Computed values

Task: estimate the r2SCAN meta-GGA result for tetragonal Ru4Co4Au in I4/mmm, No. 139 (remark: doubtful: it includes the strain energy of another functional's geometry).
Answer: mixing enthalpy with respect to I4/mmm Ru4Au5 and I4/mmm Ru4Co5 160.0 meV atom⁻¹